DFT results

monoclinic Sn₄Au₂PdCo [No. 12], -0.8% biaxial strain in the (100) plane | PBEsol+DMFT | maximum long-time d-shell magnetic moment in the paramagnetic phase 0.262 Bohr magnetons | maximum instantaneous local moment of a d shell 1.379 Bohr magnetons | quasi-particle mass in units of the bare band mass 1.216
tetragonal RuBeSi [No. 107] | PBEsol+DMFT | maximum long-time d-shell magnetic moment in the paramagnetic phase 0.000 Bohr magnetons | maximum instantaneous local moment of a d shell 1.358 Bohr magnetons
Fe4Pt3Ni [Pmmm] | PBEsol+DMFT | maximum long-time d-shell magnetic moment in the paramagnetic phase 2.518 Bohr magnetons | maximum instantaneous local moment of a d shell 2.773 Bohr magnetons
trigonal Ti₆O [No. 162], -3.6% biaxial strain in the (11-20) plane | PBEsol+DMFT | maximum long-time d-shell magnetic moment in the paramagnetic phase 0.138 Bohr magnetons | maximum instantaneous local moment of a d shell 1.652 Bohr magnetons | quasi-particle mass in units of the bare band mass 1.227
tetragonal In₃Ni₂Mn [No. 123] | PBEsol+DMFT | maximum long-time d-shell magnetic moment in the paramagnetic phase 3.183 Bohr magnetons | maximum instantaneous local moment of a d shell 3.392 Bohr magnetons
MoNi7 [Fm-3m] | PBEsol+DMFT | maximum long-time d-shell magnetic moment in the paramagnetic phase 0.418 Bohr magnetons | maximum instantaneous local moment of a d shell 1.796 Bohr magnetons | quasi-particle mass in units of the bare band mass 1.803
Cr2Co3Sn2 [R3m], +1% biaxial strain in the (0001) plane | PBEsol+DMFT | maximum long-time d-shell magnetic moment in the paramagnetic phase 3.334 Bohr magnetons | maximum instantaneous local moment of a d shell 3.628 Bohr magnetons
cubic Al₂CuO₄ [No. 227], +1% uniaxial strain along [001] | PBEsol+DMFT | maximum long-time d-shell magnetic moment in the paramagnetic phase 0.946 Bohr magnetons | maximum instantaneous local moment of a d shell 0.975 Bohr magnetons
monoclinic RuMnSi₂ [No. 4] | PBEsol+DMFT | maximum long-time d-shell magnetic moment in the paramagnetic phase 1.207 Bohr magnetons | maximum instantaneous local moment of a d shell 2.219 Bohr magnetons | quasi-particle mass in units of the bare band mass 2.178
Ru3Co [Immm], on the lattice of Fe3Co | PBEsol+DMFT | maximum long-time d-shell magnetic moment in the paramagnetic phase 0.816 Bohr magnetons | maximum instantaneous local moment of a d shell 1.594 Bohr magnetons | quasi-particle mass in units of the bare band mass 1.847
tetragonal GaInNi₆N [No. 119] | PBEsol+DMFT | maximum long-time d-shell magnetic moment in the paramagnetic phase 0.070 Bohr magnetons | maximum instantaneous local moment of a d shell 1.032 Bohr magnetons | quasi-particle mass in units of the bare band mass 1.437
cubic Ga₃MnSr [No. 221] | PBEsol+DMFT | maximum long-time d-shell magnetic moment in the paramagnetic phase 0.369 Bohr magnetons | maximum instantaneous local moment of a d shell 2.085 Bohr magnetons | quasi-particle mass in units of the bare band mass 1.236
orthorhombic MnIr₅Hf₂ [No. 38] | PBEsol+DMFT | maximum long-time d-shell magnetic moment in the paramagnetic phase 3.342 Bohr magnetons | maximum instantaneous local moment of a d shell 3.550 Bohr magnetons
tetragonal Cd₅FeY [No. 123] | PBEsol+DMFT (remark: not the ground state) | maximum long-time d-shell magnetic moment in the paramagnetic phase 2.165 Bohr magnetons | maximum instantaneous local moment of a d shell 2.392 Bohr magnetons
tetragonal Co₂YAs₂ [No. 139] | PBEsol+DMFT | maximum long-time d-shell magnetic moment in the paramagnetic phase 0.423 Bohr magnetons | maximum instantaneous local moment of a d shell 1.398 Bohr magnetons | quasi-particle mass in units of the bare band mass 1.790
orthorhombic Cr₂Nb₂TaN₅ [No. 44], at 15 GPa | PBEsol+DMFT | maximum long-time d-shell magnetic moment in the paramagnetic phase 2.335 Bohr magnetons | maximum instantaneous local moment of a d shell 2.739 Bohr magnetons
tetragonal Ga₂CuFe [No. 123], +1.2% uniaxial strain along [001] | PBEsol+DMFT | maximum long-time d-shell magnetic moment in the paramagnetic phase 1.099 Bohr magnetons | maximum instantaneous local moment of a d shell 1.934 Bohr magnetons | quasi-particle mass in units of the bare band mass 2.870
triclinic C₄H₁₀Br₂CuN₁₀ [No. 2], at 2 GPa | PBEsol+DMFT | maximum long-time d-shell magnetic moment in the paramagnetic phase 0.660 Bohr magnetons | maximum instantaneous local moment of a d shell 0.834 Bohr magnetons
TaCo3 [R-3m] | PBEsol+DMFT | maximum long-time d-shell magnetic moment in the paramagnetic phase 0.248 Bohr magnetons | maximum instantaneous local moment of a d shell 1.446 Bohr magnetons | quasi-particle mass in units of the bare band mass 1.504
rhombohedral FeRh₄ [No. 166], at 4 GPa | PBEsol+DMFT | maximum long-time d-shell magnetic moment in the paramagnetic phase 2.076 Bohr magnetons | maximum instantaneous local moment of a d shell 2.578 Bohr magnetons
orthorhombic Ni₅Ru₃ [No. 65] | PBEsol+DMFT | maximum long-time d-shell magnetic moment in the paramagnetic phase 0.284 Bohr magnetons | maximum instantaneous local moment of a d shell 1.578 Bohr magnetons | quasi-particle mass in units of the bare band mass 1.556
rhombohedral Co₄Ir₃ [No. 160], -2% uniaxial strain along [1-100] | PBEsol+DMFT | maximum long-time d-shell magnetic moment in the paramagnetic phase 0.886 Bohr magnetons | maximum instantaneous local moment of a d shell 1.657 Bohr magnetons | quasi-particle mass in units of the bare band mass 1.950
rhombohedral Co₇Mn₆ [No. 166] | PBEsol+DMFT (remark: doubtful: the result may owe much to the strain of another method's geometry) | maximum long-time d-shell magnetic moment in the paramagnetic phase 3.461 Bohr magnetons | maximum instantaneous local moment of a d shell 3.643 Bohr magnetons
monoclinic Cr₂SrO₅ [No. 11] | PBEsol+DMFT | maximum long-time d-shell magnetic moment in the paramagnetic phase 1.914 Bohr magnetons | maximum instantaneous local moment of a d shell 2.288 Bohr magnetons